First-principles data

With DFT (r2SCAN), we obtain for Al$_{4}$N$_{2}$PSb (Cm) (remark: without LO-TO splitting) a top zone-centre optical mode of 650 1/cm.
Calculations on ordered Cd$_{0.6}$Hg$_{0.4}$Te (I$\bar{4}$m2) with DFT (r2SCAN) yield a min. optical phonon freq. at Γ (imag. as negative) of 20.59 1/cm.
With DFT (r2SCAN), we obtain for Si$_{3}$Ge$_{2}$Sn (I$\bar{4}$m2) (uniaxial strain ∥ [001]: -3.6%) a calculated E$_{g}$ of 0.2 eV.
Calculations on Cd$_{2}$BeTe$_{3}$ (Cmc2$_{1}$) with DFT (r2SCAN) yield a min. optical phonon freq. at Γ (imag. as negative) of 36.05 1/cm, a lattice thermal conductivity (κ$_{xx}$ + κ$_{yy}$ + κ$_{zz}$)/3 at 300 K of 4.711 W/mK and a directionally averaged lattice thermal conductivity at 300 K without isotope scattering of 4.803 W/mK.
Calculations on Cd$_{2}$Ca$_{3}$P$_{4}$ (C2/m) with r²SCAN+SOC (remark: doubtful: it includes the strain energy of another functional's geometry) yield a formation enthalpy of -0.9 eV per atom.
With DFT (r2SCAN), we obtain for InNaK$_{2}$I$_{4}$ (P2/m) (uniaxial strain ∥ [010]: -0.75%) a cell parameter a of 8.477 Å, a unit cell dimension b of 4.852 Å, a unit cell dimension c of 8.562 Å, a mass density of 3.610 g cm⁻³, a mean nearest-neighbour distance of 3.405 Å and a minimum first-shell distance around Na of 3.342 Å.
Calculations on Sn$_{7}$Pd$_{5}$ (I4mm) (uniaxial strain ∥ [100]: -4.5%) with DFT (r2SCAN) (remark: without LO-TO splitting) yield a top zone-centre optical mode of 205 1/cm.
With BEEF-vdW, we obtain for Ti$_{4}$C$_{2}$GeZn (P$\bar{6}$m2) a density of states N(E) averaged over approximately E$_{F}$ ± 0.2 eV of 0.511 states/eV per atom.